transition-state theory on HSE06-D3(BJ)//r²SCAN+rVV10 gives the reaction O-H* + AlCl3 → O-AlCl2* + HCl (first ligand exchange) on alpha-cristobalite SiO₂ (101) surface, single silanol coverage 4.9 /nm² (periodic surface cell, 1.63 nm²) (remark: r2SCAN+rVV10 missed its lab check on barriers; a lower path may exist) a log10 of the rate constant of crossing the barrier in s⁻¹ (from the adsorbed state, 100 °C) of 3.6, a log10 of the rate constant of crossing the barrier in s⁻¹ (from the adsorbed state, 200 °C) of 5.4, a log10 of the rate constant of crossing the barrier in s⁻¹ (from the adsorbed state, 300 °C) of 6.5 and a log10 of the rate constant of crossing the barrier in s⁻¹ (from the adsorbed state, 400 °C) of 7.3.
transition-state theory on HSE06-D3(BJ)//r²SCAN+rVV10 with a ωB97M-V cluster correction gives the reaction Ge-H* + MoO2Cl2 → Ge-MoO2Cl* + HCl (ligand exchange on a hydrogen-ended surface) on Ge(111), with one H on each top Ge atom (periodic surface cell, 1.25 nm²) (remark: not checked against measurements) a log10 of the rate constant of crossing the barrier in s⁻¹ (from the adsorbed state, 300 °C) of 1.5 and a log10 of the rate constant of crossing the barrier in s⁻¹ (from the adsorbed state, 400 °C) of 3.1.
transition-state theory on rev-vdW-DF2//r²SCAN+rVV10 predicts that the reaction H* + H* → H2(g) (recombinative desorption) at neighbouring atoms of two dimers in one row (Ge-H and Ge-H) on H-covered Si(001)-2×1, with its top layer of Ge (periodic surface cell, 2.36 nm²) (remark: r2SCAN+rVV10 missed its lab check on barriers) has a log10 of the rate constant of crossing the barrier in s⁻¹ (400 °C) of 4.3, a log10 of the rate constant of crossing the barrier in s⁻¹ (600 °C) of 6.6, a log10 of the rate constant of crossing the barrier in s⁻¹ (800 °C) of 8.1 and a log10 of the rate constant of crossing the barrier in s⁻¹ (1000 °C) of 9.1.
transition-state theory on HSE06-D3(BJ)//r²SCAN+rVV10 gives the reaction O-H* + SiCl4 → O-SiCl3* + HCl (first ligand exchange) on Si(100)-(2×1), with one OH and one H on each dimer, and every OH on the same side of the row (1.18 nm² cell) (remark: r2SCAN+rVV10 missed its lab check on barriers) a log10 of the rate constant of crossing the barrier in s⁻¹ (from the adsorbed state, 300 °C) of 6.9 and a log10 of the rate constant of crossing the barrier in s⁻¹ (from the adsorbed state, 400 °C) of 7.6.
transition-state theory on rev-vdW-DF2//r²SCAN+rVV10 gives the reaction Br* + H* → HBr (ligand's removal by adsorbed hydrogen; following HBr → Br* + H*) on clean Ir(111) (periodic surface cell, 1.02 nm²) (remark: not checked against measurements; the products lie above the transition state) a log10 of the rate constant of crossing the barrier in s⁻¹ (100 °C) of -4.5, a log10 of the rate constant of crossing the barrier in s⁻¹ (200 °C) of -0.6, a log10 of the rate constant of crossing the barrier in s⁻¹ (300 °C) of 1.9 and a log10 of the rate constant of crossing the barrier in s⁻¹ (400 °C) of 3.7.
transition-state theory on rev-vdW-DF2//r²SCAN+rVV10 gives the reaction O-H* + Ta(NtBu)(NEt2)3 → O-Ta(NtBu)(NEt2)2* + HNEt2 (first ligand exchange) on hydroxylated m-HfO₂(1̄11) with 2.3 terminal and 2.3 bridging OH groups per nm² (periodic surface cell, 1.31 nm²) (remark: r2SCAN+rVV10 missed its lab check on barriers; the products lie above the transition state) a log10 of the rate constant of crossing the barrier in s⁻¹ (from the adsorbed state, 100 °C) of 11.0, a log10 of the rate constant of crossing the barrier in s⁻¹ (from the adsorbed state, 200 °C) of 11.3, a log10 of the rate constant of crossing the barrier in s⁻¹ (from the adsorbed state, 300 °C) of 11.4 and a log10 of the rate constant of crossing the barrier in s⁻¹ (from the adsorbed state, 400 °C) of 11.5.
transition-state theory on HSE06-D3(BJ)//r²SCAN+rVV10 gives the reaction H* + H* → H2(g) (recombinative desorption) at two bonded surface atoms (Ga-H and N-H) on otherwise clean Al0.5Ga0.5N(10-10) (1.27 nm² cell) (remark: r2SCAN+rVV10 missed its lab check on barriers; one random arrangement of the alloy) a log10 of the rate constant of crossing the barrier in s⁻¹ (700 °C) of 1.0, a log10 of the rate constant of crossing the barrier in s⁻¹ (900 °C) of 3.2 and a log10 of the rate constant of crossing the barrier in s⁻¹ (1100 °C) of 4.7.
transition-state theory on rev-vdW-DF2//r²SCAN+rVV10 predicts that the reaction N-H* + SiH2(NEt2)2 → N-SiH2(NEt2)* + HNEt2 (first ligand exchange) on β-Si3N4(0001) with 6.0 NH2 and 6.0 NH per nm² (1.50 nm² cell) (remark: r2SCAN+rVV10 missed its lab check on barriers) has a log10 of the rate constant of crossing the barrier in s⁻¹ (from the adsorbed state, 100 °C) of -2.6, a log10 of the rate constant of crossing the barrier in s⁻¹ (from the adsorbed state, 200 °C) of 0.4, a log10 of the rate constant of crossing the barrier in s⁻¹ (from the adsorbed state, 300 °C) of 2.4 and a log10 of the rate constant of crossing the barrier in s⁻¹ (from the adsorbed state, 400 °C) of 3.8.